Calculated properties

[r2SCAN meta-GGA] MnCuZn6 in P4/mmm: volume = 14 Å³/atom
[DFT (PBEsol)] monoclinic SnHfO4 in P2/c: bulk modulus = 172 GPa
[DFT (PBEsol)] tetragonal TiCdLiNaO4 in I-4, +3% biaxial strain in the (001) plane, other dimensions held (remark: without LO-TO splitting): top optical phonon = 705 cm-1
[PET-OMAD-S (machine-learned potential)] trigonal Ga3InP2As2 in P3m1, at 2 GPa (remark: without LO-TO splitting): top optical phonon = 368 cm-1
[vdW-DF] HfS2 in Pca21: calculated band gap = 1.3 eV; vs measured: HfS2 (P-3m1): band gap 1.9 eV
[r2SCAN meta-GGA] monoclinic KCsO2Cl in Cm (remark: without LO-TO splitting): top optical phonon = 1199 cm-1
[HSE06 hybrid DFT] cubic RhHfLiGe in F-43m: calculated smallest direct gap = 2.513 eV, hole mass (harmonic mean over directions) = 0.512 m_e
[r2SCAN meta-GGA] orthorhombic Al2PSb in Pmc2_1, +1% biaxial strain in the (001) plane, other dimensions held: calculated band gap = 1.2 eV
[LDA+U] monoclinic Zn3MgSe2Te2 in C2 (remark: doubtful: it includes the strain energy of another functional's geometry): energy of mixing from Zn2SeTe and Mg2SeTe in the I-42d structure = 11.28 meV/atom
[vdW-DF-cx] orthorhombic Au3Sr2Si in Pmm2 (remark: doubtful: it includes the strain energy of another functional's geometry): energy of formation = -0.7 eV/atom
[r2SCAN meta-GGA] trigonal Tl3Pd2 in P-3m1, -1.6% biaxial strain in the (10-10) plane: lowest optical phonon at the zone centre (negative if imaginary) = 52.15 cm⁻¹
[HSE06 hybrid DFT] tetragonal Zn2RuZr3 in P4/mmm: bulk modulus = 135 GPa
[PET-MAD-S 1.6 (machine-learned potential)] rhombohedral Hg5S3Se2 in R3m: lowest optical phonon at the zone centre (negative if imaginary) = 17.12 cm⁻¹
[DD-r2SCANH] monoclinic KHO in P2_1: calculated band gap = 8.2 eV
[TPSS] B20 cobalt monosilicide, +3% uniaxial strain along [111]: calculated band gap = 0.0 eV
[DFT (PBEsol)] tetragonal MoNb4 in I4/m, +1% biaxial strain in the (001) plane, other dimensions held: lowest optical phonon at the zone centre (negative if imaginary) = 162.9 cm⁻¹
[DFT (PBEsol)] trigonal Ni9PtMn2 in P-3m1: lowest optical phonon at the zone centre (negative if imaginary) = 102.5 cm⁻¹
[HSE06 hybrid DFT] tetragonal AlYSc2N4 in P4mm: volume = 12 Å³/atom
[DFT (PBEsol)] rhombohedral AlGa4N2Sb3 in R3m: density of states within about 0.2 eV of the Fermi level = 0.310 states/eV per atom
[mBEEF] Cs2Sn2Cl5I in Amm2: energy of formation = -1.6 eV/atom
[DFT (PBEsol)] orthorhombic Cu2HgSiS2Se2 in Fmm2 (remark: without LO-TO splitting): top optical phonon = 458 cm-1
[TM] cubic AlIrZrMg in F-43m: volume = 16 Å³/atom
[HSE06+D3(BJ)] rhombohedral vanadium disulfide in R-3m: volume = 17 Å³/atom
[TPSS] rhombohedral Zn4CdO5 in R3m (remark: doubtful: the gap is so narrow that the bands may be inverted): hole mass (harmonic mean over directions) = 0.249 m_e